Computed values

Sr2NiCu in R3m, in the unit cell of Sr2AuCu by hybrid DFT (HSE06) => DOS within ~0.2 eV of EF 0.659 states/eV per atom
CsRbInGaO4 in I-4, under an applied pressure of 6 GPa by DFT-PBEsol => ε(0) 10